CaCoS2O8 (space group C2/m), -1% uniaxial deformation along [100] by HSE06 => longest O bond length in the first coordination shell 1.480 Å, average lateral strain 0.181 %
Ge2N2O (space group Cmc21), +1.5% uniaxial strain along [100] by HSE06 => longest O bond length in the first coordination shell 1.756 Å, average lateral strain -0.312 %